According to HSE06, oxygen vacancy in 4:1:1 amorphous In-Ga-Sn oxide (In:Ga:Sn cation ratio) (O site with 2 In + 1 Ga neighbours, averaged over 3 sites) (remark: a learned potential made the glass; probably too shallow; leaves out levels buried in the valence band; some of its traps are shallow in r2SCAN, and may ionise in a larger cell) has an occupied Kohn–Sham defect level relative to the CBM, q = 0 of -1.34 eV. At the HSE06 level, oxygen vacancy in 1:1:1 amorphous In-Ga-Mg oxide (In:Ga:Mg cation ratio) (mean value over the sites) (remark: a learned potential made the glass; probably too shallow; leaves out levels buried in the valence band, so may be too shallow) shows an occupied Kohn–Sham defect level relative to the CBM, q = 0 of -1.67 eV. At the HSE06 (relaxed in HSE06) level, an O vacancy with one H inside, in amorphous InTaO (cation ratio In:Ta = 5:1) (mean value over the sites) (remark: a learned potential made the glass; not checked against measurements; leaves out levels buried in the valence band, so may be too shallow) shows an occupied Kohn–Sham defect level relative to the CBM, q = -1 of -1.33 eV. At the HISS level, an O vacancy with one H inside, in amorphous InGeO (cation ratio In:Ge = 5:1) (mean value over the sites) (remark: a learned potential made the glass; not checked against measurements; leaves out levels buried in the valence band, so may be too shallow; some of its traps are shallow in r2SCAN, and may ionise in a larger cell) shows an occupied Kohn–Sham defect level relative to the CBM, q = -1 of -1.17 eV. According to r²SCAN, oxygen vacancy in 3:1:2 amorphous In-Hf-Zn oxide (In:Hf:Zn cation ratio) (mean value over the sites) (remark: a learned potential made the glass; probably too shallow; leaves out levels buried in the valence band, so may be too shallow; some of its traps are shallow in r2SCAN, and may ionise in a larger cell) has an occupied Kohn–Sham defect level relative to the CBM, q = 0 of -0.81 eV. According to r²SCAN, an O vacancy occupied by a single H atom in amorphous Al-Sn-Zn-O (Al:Sn:Zn = 1:2:4) (mean value over the sites) (remark: a learned potential made the glass; not checked against measurements; leaves out levels buried in the valence band, so may be too shallow; some of its traps are shallow in r2SCAN, and may ionise in a larger cell) has an occupied Kohn–Sham defect level relative to the CBM, q = -1 of -0.37 eV. According to HSE06, oxygen vacancy in amorphous tin–zinc oxide (Sn:Zn atomic ratio 1:2) (O site with 2 Sn + 1 Zn neighbours, averaged over 5 sites) (remark: a learned potential made the glass; probably too shallow; leaves out levels buried in the valence band; some of its traps are shallow in r2SCAN, and may ionise in a larger cell) has an occupied Kohn–Sham defect level relative to the CBM, q = 0 of -1.37 eV.